DFT results

## ordered Al0.75Ga0.25 (space group Pm-3m, cubic)
DFT (PBEsol) results
bulk modulus B_0: 75 GPa

## ordered Ba0.5Sr0.5Si2 (space group P2/m, monoclinic)
MS-PBEl results
remark: doubtful: it includes the strain energy of another functional's geometry
enthalpy of formation: -0.32 eV atom⁻¹